DFT results

GGA-PBE gives Fe₃PtNi₂ in C2/m, monoclinic a density of states within about 0.2 eV of the Fermi energy of 0.615 states/eV per atom, a spin polarization near EF of -48.01 % and a maximum local spin moment of 2.748 Bohr magnetons.